Simulation summary

With LDA on r²SCAN+rVV10 geometries, we obtain for an isolated slab with 2 metal-atom layers built from bulk ferroelectric Pca21 HfO₂ in the (100) orientation (polar axis along c, 2 O per surface replaced by 2 F each, per 25 Å² cell) (remark: not checked against measurements) a surface energy (mean of both faces, relative to the crystal and free HF and H2O at 0 K) of -1.15 J/m2, an energy relative to the bulk monoclinic (P21/c) phase and free HF and H2O at 0 K of -855.6 meV per cation, an energy of the crystal that it was cut from relative to the bulk monoclinic (P21/c) phase of 48.6 meV per cation and a magnitude of the difference between its faces' vacuum levels of 0.01 eV. Calculations on an isolated slab with 8 metal-atom layers built from bulk ferroelectric Pca21 Hf₀.₅Zr₀.₅O₂ in the (110) orientation (c-axis polarization, plane-by-plane Hf/Zr alternation, top and bottom each with 1 × (2 F in place of one O) per 37 Å² cell) with one-shot HSE06 on r²SCAN+rVV10 orbitals and geometries (remark: not checked against measurements) yield a surface energy (mean of both faces, relative to the crystal and free HF and H2O at 0 K) of 0.26 J/m2, an energy relative to the bulk monoclinic (P21/c) phase and free HF and H2O at 0 K of 140.9 meV per cation, an energy of the crystal that it was cut from relative to the bulk monoclinic (P21/c) phase of 66.7 meV per cation, an energy change from the bare film (per O replaced by 2 F, taking up HF and giving off H2O, negative if favorable) of -3.065 eV and a change in ionisation energy from the bare film (from the bulk band edge, mean of both faces) of 2.16 eV. With r²SCAN+rVV10, we obtain for a free-standing (001) film of 7 cation layers cut from tetragonal (P42/nmc) ZrO2 (indexed on a 3.6 × 3.6 × 5.2 Å cell, bare) (remark: not checked against measurements) a surface energy (mean of both faces) of 1.65 J/m2, an energy relative to the bulk monoclinic (P21/c) phase of 440.7 meV per cation, an energy of the crystal that it was cut from relative to the bulk monoclinic (P21/c) phase of 60.9 meV per cation and a magnitude of the difference between its faces' vacuum levels of 0.01 eV.